Computed values

| formula | space group | theory | result |
|---|---|---|---|
| trigonal SrPuIrO₆ | #163 | r²SCAN shifted to the HSE06 gap | calculated absorption onset relative to the band gap 0.20 eV; absorption threshold for vertical transitions at α = 10 μm⁻¹ 1.55 eV; linear absorption coefficient (direct transitions, 589 nm) 15 per μm; limiting efficiency of a 0.5-micrometre-thick solar cell based on the direct absorption spectrum 26.7 % |
| TiCoCu | Cmcm | r²SCAN | D(E_F) 0.76 per eV per atom |
| hexagonal LaHfPd₄Al₂ | #187 | r²SCAN | magnitude of the Hf quadrupole coupling constant 1240 MHz; frequency of the uppermost Hf NQR line 266 MHz; electric field gradient V_zz at Al 3.63 ×10²¹ V/m²; asymmetry parameter of the electric field gradient at Al 0.00; magnitude of the Al quadrupole coupling constant 12.9 MHz; frequency of the uppermost Al NQR line 3.86 MHz |
| monoclinic La₄SiBiTe₂ | #10 | r²SCAN+rVV10 | mean atoms-in-molecules (AIM) charge on La 1.56 e; mean atoms-in-molecules (AIM) charge on Si -1.94 e; mean atoms-in-molecules (AIM) charge on Bi -1.58 e; mean atoms-in-molecules (AIM) charge on Te -1.35 e |
| cubic BaZn | #221 | r²SCAN | cell volume per atom 34.0 Å3/atom |
| orthorhombic Ta₅Sb | #65 | r²SCAN | reflectance at a wavelength of 450 nm 48 %; reflectance at a wavelength of 550 nm 54 %; reflectance at a wavelength of 633 nm 59 %; reflectance at a wavelength of 650 nm 60 % |
| hexagonal Nb₄AuSiC₂ | #187 | r²SCAN | Nb 4d orbital occupancy per atom 4.1; band center ε_4d − E_F of occupied Nb states -3.33 eV; Au 5d orbital occupancy per atom 9.5; band center ε_5d − E_F of occupied Au states -4.78 eV; Si 3p orbital occupancy per atom 2.7; band center ε_3p − E_F of occupied Si states -3.22 eV |
| CdHCl | P21/c | r²SCAN | electric field gradient V_zz at Cl -4.33 ×10²¹ V/m²; asymmetry parameter of the electric field gradient at Cl 0.28; magnitude of the Cl quadrupole coupling constant 8.55 MHz; frequency of the uppermost Cl NQR line 4.33 MHz |